amorphous gallium-zinc oxide (2:1 Ga:Zn), Zn atom (bonded to 4 O; 3.85 Å from the defect) at an O vacancy holding two H (charge +2; as one H on metal and a hydroxyl; the missing O was bonded to 2 Ga and 2 Zn; nearest metals Ga at 1.9 Å, Zn at 1.9 Å, Ga at 2.4 Å, Zn at 2.5 Å and Zn at 3.3 Å) by LAK on r2SCAN geometries (remark: such values missed their lab check; a learned potential made the glass) → zinc-67 quadrupolar coupling C_Q 26.3 MHz